{"formula": "amorphous In-Ga mixed oxide with a molar In-to-Ga ratio of 1:2", "case": "O atom (neighbours Ga at 1.82 Å (which has 4 O), In at 2.12 Å (6 O), In at 2.15 Å (6 O)), defect-free, quenched sample 6", "xc": "r2SCAN ΔSCF", "remark": "not checked against measurements; a learned potential made the glass", "O 1s core-level binding energy shift relative to the O average in the defect-free film [eV]": -0.73}
{"formula": "adsorbate-free (100) surface of Si0.5Ge0.5 with p(2×2)-ordered tilted dimers", "case": "surface Si atom (bonded to 2 Si and Ge, and to S of the adsorbate; 0.7 Å below the adsorbate-free surface's top heavy atom) beside intact adsorbed EtSH, coverage 0.82 per nm²", "xc": "r2SCAN on r2SCAN+rVV10 geometries", "remark": "one random arrangement of the alloy", "ground-state q_Bader(Si) [e]": 0.18, "Bader charge on core-ionised Si, counting the hole's positive charge [e]": -0.65}
{"formula": "second transition state in the aqueous cleavage of the Si-O bond of Si(NH2)3-OSiH3 (a cluster model of silicon oxynitride) by F⁻ with NH4⁺", "case": "3 further explicit waters, etchant at 1 mol/L, its parts already together, associative path; at this point: H transfer", "xc": "B3LYP-D4/C-PCM", "Si(central)–O(leaving) bond length [Å]": 1.742, "magnitude of the unstable-mode frequency [cm^-1]": 1073}
{"formula": "gas-phase CO⁺ formation via e⁻ + Cr(CO)5(OH2) → Cr(CO)4(OH2) + CO⁺ + 2e⁻", "xc": "PBE0-D3(BJ)//ωB97X-D3(BJ)", "remark": "not checked against measurements", "thermodynamic threshold energy at 0 K [eV]": 15.48}